Task: estimate the PBE result for monoclinic GaInBP<sub>3</sub> in Cm.
Answer: E<sub>f</sub> -0.08 eV atom⁻¹

Q: What does PBE+U give for orthorhombic EuLiSb in Pnma?
A: The E<sub>f</sub> is -0.96 eV atom⁻¹.

Q: What does SCAN give for orthorhombic SnGe<sub>2</sub>SiO<sub>8</sub> in Cmmm (remark: doubtful: it includes the strain energy of another functional's geometry)?
A: The E<sub>f</sub> is -2.09 eV atom⁻¹.

Q: What does PBE give for trigonal ZrSiC<sub>2</sub> in P3m1 (12% unlike-species pairs, P3m1 ordering)?
A: The E<sub>f</sub> is -0.10 eV atom⁻¹.

Q: What does PBE give for rocksalt vanadium carbide in Fm-3m?
A: The E<sub>f</sub> is -0.50 eV atom⁻¹.
Experimentally, VC (Fm-3m) has a formation enthalpy of -102.6 kJ/mol (298 K).

Task: estimate the RPBE result for tetragonal TaCuRbN<sub>2</sub> in P-4m2 (remark: doubtful: it includes the strain energy of another functional's geometry).
Answer: E<sub>f</sub> -0.11 eV atom⁻¹

Q: What does r²SCAN give for Mn5Si3-type pentatantalum trisilicide?
A: The E<sub>f</sub> is -0.54 eV atom⁻¹.
In the lab, Ta5Si3 (I4/mcm) shows a formation enthalpy of -334.7 kJ/mol, or -0.43364 eV/atom (298 K).

Task: estimate the PET-OMat-S (machine-learned potential) result for PdPtSi2 in Pmc21.
Answer: E<sub>f</sub> -0.60 eV atom⁻¹

Q: What does LDA give for trigonal Pb<sub>4</sub>Zr<sub>4</sub>C<sub>5</sub>Ge<sub>3</sub> in P3m1 (remark: doubtful: it includes the strain energy of another functional's geometry)?
A: The E<sub>f</sub> is 0.65 eV atom⁻¹.

Q: What does BLYP give for orthorhombic HfNb<sub>3</sub>O<sub>8</sub> in C222 (remark: doubtful: it includes the strain energy of another functional's geometry)?
A: The E<sub>f</sub> is -2.79 eV atom⁻¹.

Q: What does LDA give for Cu₂CdPbO₄ in P4mm (remark: doubtful: it includes the strain energy of another functional's geometry)?
A: The E<sub>f</sub> is -0.74 eV atom⁻¹.

Task: estimate the PBE result for monoclinic silicon diselenide (SiSe<sub>2</sub>) in C2 (remark: doubtful: it includes the strain energy of another functional's geometry).
Answer: E<sub>f</sub> -0.28 eV atom⁻¹
In the lab, SiSe2 (phase not stated) shows a formation enthalpy of -177.6 kJ/mol (single crystal, 298.15 K, fluorine combustion calorimetry).

Q: What does r²SCAN give for Mn3RhN in Pm-3m (remark: doubtful: a missing or small moment may come from starting with too little spin, or none)?
A: The E<sub>f</sub> is 0.12 eV atom⁻¹.

Task: estimate the PBE result for trigonal ordered Sn<sub>0.25</sub>Ge<sub>0.75</sub> in P3m1.
Answer: E<sub>f</sub> 0.06 eV atom⁻¹

Task: estimate the PET-OMat-S (machine-learned potential) result for orthorhombic AlIn<sub>2</sub>As<sub>2</sub>Sb in Imm2.
Answer: E<sub>f</sub> -0.22 eV atom⁻¹

Task: estimate the LDA result for orthorhombic SnMgSeTe in Ima2 (remark: doubtful: it includes the strain energy of another functional's geometry).
Answer: E<sub>f</sub> -0.53 eV atom⁻¹